RPBE//r2SCAN+rVV10 run on amorphous ZrF4, reaction ZrI3* + F* → Zr vacancy + ZrFI3(g) at a top Zr atom (originally bonded to 6 F), 1.39 nm² cell (remark: not checked against measurements; one site of one small amorphous model) finished: energy change on desorption of the etch product = -1.39 eV
PBEsol at r2SCAN's lattice run on rock salt MgO, oxygen self-interstitial, charge 0, D3d symmetry finished: bond length r(O–O) in the defect center = 1.421 Å
rev-vdW-DF2 run on splitting of Hf(NH3)I* into HfI* + NH3* on the mixed hafnium/nitrogen-terminated HfN(100) surface (remark: this method missed its lab check; the saddle is mainly another motion than the bond's breaking) finished: forward barrier E_a,fwd, referenced to the adsorbed reactant = 0.65 eV
ωB97X-D3(BJ) run on saddle point for the gas-phase BBr2F + HF → BBrF2 + HBr protonolysis reaction, singlet path finished: distance between the B and Br atoms of the bond being broken = 2.19 Å, B–Br Mayer BO (bond being broken) = 0.79, distance between the H and F atoms of the bond being broken = 1.16 Å, H–F Mayer BO (bond being broken) = 0.43, forming B–F bond length = 1.54 Å, Mayer bond index for the forming B-F bond = 0.72
optB86b-vdW on r2SCAN geometries run on Rh (space group Fm-3m), substitutional potassium (remark: not checked against measurements) finished: dissolution energy of K, referenced to bulk K = 4.26 eV
binary-encounter-Bethe (BEB) theory on G0W0 levels//ωB97X-D3(BJ) run on gaseous Si2H5Cl, name: chlorodisilane (remark: not checked against measurements) finished: total ionisation cross section σ_ion for 12 eV electrons = 0.237 Å², total ionisation cross section σ_ion for 15 eV electrons = 1.86 Å², total ionisation cross section σ_ion for 20 eV electrons = 5.08 Å², total ionisation cross section σ_ion for 30 eV electrons = 9.29 Å², total ionisation cross section σ_ion for 50 eV electrons = 12.0 Å², total ionisation cross section σ_ion for 70 eV electrons = 12.1 Å²
HISS run on hafnon (HfSiO4), substitutional cobalt on the hafnium site, net spin 3 μB at charge -2 and 2 μB at charge -3 (remark: such values missed their lab check) finished: vertical excitation energy from the defect level to the CBM, initial charge state -3 = 1.46 eV, vertical photoluminescence energy for hole capture at charge -3 = 6.75 eV
DD-PBE0 on HSE06 geometries run on indium gallium zinc oxide (InGaZnO4) (space group P2/m), substitutional rhenium on the gallium site, Ga and Zn ordered in rows, charge +2, spin 1, about Cs symmetry, nucleus: O with 1 Re at 1.86 Å, 1 Ga at 1.99 Å and 1 Zn at 2.11 Å, 1.86 Å from the atom with the most spin, mean of 2 alike finished: Fermi contact hyperfine coupling a_iso of ¹⁷O = -3.98 MHz, anisotropic ¹⁷O hyperfine coupling constant b (A∥ = a + 2b) = -9.35 MHz, ¹⁷O quadrupole coupling constant = 6.25 MHz, spin density integrated over the atom's Voronoi cell = 0.105 electrons
PBEsol on HSE06 geometries run on monoclinic HfO2 (space group P21/c), defect pair of substitutional aluminum on the hafnium site and substitutional zirconium on the hafnium site, charge 0, spin 1/2, about C1 symmetry, nucleus: Hf with 7 O at 2.04 to 2.29 Å, 2.29 Å from the atom with the most spin (remark: a lower, rearranged state exists; the isotropic part lacks core polarization) finished: Hf-177 isotropic HFCC = -12.3 MHz, ¹⁷⁷Hf anisotropic hyperfine parameter b (A∥ = a + 2b) = -0.48 MHz
ωB97X-D3(BJ) run on gas-phase silylation NbH3Cp2 + Si2H6 → NbH2(SiH3)Cp2 + SiH4 finished: length of the reacting Nb–H bond in the first reactant = 1.74 Å, Mayer bond order of the reacting Nb-H bond in the first reactant = 0.85, Hirshfeld partial charge on the Nb atom of the first reactant = 0.41 e, bond length r(Si–Si) for the reacting bond of reactant 2 = 2.33 Å, Mayer bond index of the reacting Si–Si bond of the second reactant = 0.95, reaction-site Si charge in the second reactant from Hirshfeld population analysis = 0.2 e
harmonic transition-state theory on optB88-vdW//rev-vdW-DF2 run on the reaction N2H4* → NH2NH* + H* on Ru(0001) precovered with 11.8 F per nm², 1.02 nm² cell (remark: the same calculation in rev-vdW-DF2 missed its lab check on clean surfaces' barriers; the barrier may be too high, as the path starts above the reactants' lowest state; any barrier to entering the layer is left out) finished: log₁₀ of the reaction probability per gas-surface collision at 300 °C, without blocking by the layer = 0.0
HISS run on beta-Si3N4 (space group P63/m), vacancy of N next to interstitial H, on the N site with 3 Si neighbours at a mean 1.73 Å, net spin 1 μB at charge +1 and 0 μB at charge 0, in a metastable form at charge 0 (remark: one charge is never the lowest (negative U); a lower electronic state was found; such values missed their lab check) finished: luminescence band width at 0 K for capture of an electron by the defect with charge +1 = 0.64 eV